Simulation summary

NaAgAl2Se4 (I-4) by AM05 (remark: doubtful: it includes the strain energy of another functional's geometry) -> mixing energy relative to AgAlSe2 and NaAlSe2 in the I-42d structure 16.32 meV/atom